Calculated properties

Compound; Space group; System; Functional; Remark; Formation energy [eV atom⁻¹]; measured
ordered MoS0.5Se1.5; No. 8; -; DFT-LDA; doubtful: it includes the strain energy of another functional's geometry; -0.8; -
NaCl-type GaN; -; -; DFT (PBE); doubtful: it includes the strain energy of another functional's geometry; 0.0; GaN (P63mc): formation enthalpy -37.7 kcal/mol, or -0.817 eV/atom (N2 equilibrium pressure)
SnGe2SiO8; No. 5; -; DFT (PBEsol); doubtful: it includes the strain energy of another functional's geometry; -1.8; -
Hf4ZrSe10; C2/m; sheet, 1 layer; r²SCAN+D3(BJ); -; -1.5; -
Ti2InN3; No. 164; -; DFT (PBE); doubtful: it includes the strain energy of another functional's geometry; -0.9; -
CsPbICl2; P4/mmm; -; DFT (PBE); -; -1.4; -
PtNiGeSi; Pmn21; -; PW91; doubtful: it includes the strain energy of another functional's geometry; -0.4; -
Na4MgTe2Cl2; No. 139; -; DFT (r2SCAN); doubtful: it includes the strain energy of another functional's geometry; -1.4; -
ordered NiGe0.5Si0.5; No. 4; -; PET-OMat-S (machine-learned potential); -; -0.3; -
Ta2Te; No. 129; -; DFT-LDA; doubtful: it includes the strain energy of another functional's geometry; -0.2; -
Ga5AlSb6; No. 21; -; MACE-MPA-0+D3(BJ) (machine-learned potential); -; -0.1; -
Co3Cu3Al2; R-3m; -; DFT (r2SCAN); doubtful: it includes the strain energy of another functional's geometry; -0.1; -
PbCdTe2; No. 166; -; DFT (r2SCAN); doubtful: it includes the strain energy of another functional's geometry; -0.4; -
Al10As2Sb5P3; No. 6; -; PET-OMAD-S (machine-learned potential); -; -0.3; -
HfNb3N4; No. 44; -; PET-OMat-S (machine-learned potential); -; -1.2; -
Ti3CN2; No. 12; -; SevenNet-l3i5 (machine-learned potential); -; -1.5; -